Formula  Case  Method  Remark  Final-state (screening) part of the N 1s shift (relative to the substrate's own line) [eV]
(0001) face of AlN with three quarters of its outermost aluminum atoms bound to NH$_2$ and the remainder to NH$_3$  surface N atom (bonded to 3 H and Al; donating an H bond to Br, donating 2 H bonds to N; 0.1 Å below the adsorbate-free surface's top heavy atom) beside reacted HBr (split into Br (with no bond to the surface) and H (on N)), 1.00 nm⁻² coverage  r2SCAN ΔSCF on r2SCAN+rVV10 geometries  its lab check passed, but had no case like this; the slab has an unscreened polarization field; other products may be lower  1.04